Calculated properties

regular As-As bond + N, near the Al2O3/In0.5Ga0.5As(001) interface, As-terminated (1.2 Å deep in In0.5Ga0.5As, interface 1, top As-terminated In0.5Ga0.5As(001)/Al2O3 interface) was studied in TASK (remark: one site in one model; a metastable level in HSE06; includes a wider rearrangement of the stack; the same calculation in HSE06 missed its lab check), where its defect transition level (+1/0) above E_V of In0.5Ga0.5As equals 0.50 eV.

an In-vacancy defect near the interface of pseudomorphically strained In0.5Ga0.5As on InP(001) (d = 3.7 Å from interface 1 into InP, NN: 4 P) was studied in r2SCAN meta-GGA (remark: one site in one model; one charge is only metastable; the defect moves or rebonds away from this site; not converged with the cell's size; the same calculation in HSE06 missed its lab check), where its defect transition level (0/-1) above E_V of In0.5Ga0.5As equals 0.49 eV.